First-principles data

α-cristobalite SiO2(101) slab bearing 4.9 single silanols (≡Si-OH) per square nanometer of surface, band of the bend of OH bonded to Ru and Si (one mode per cell) at the reacting site before the step O-Ru(C5H5)* + HCOOH → O-Ru(O2CH)* + CpH (earlier: RuCp2 binds at O-H and loses Cp as CpH), 1.6 nm² cell by DFT-PBEsol (remark: not checked against measurements) -> IR band intensity per simulation cell (electric field along the surface normal) 7.7 km/mol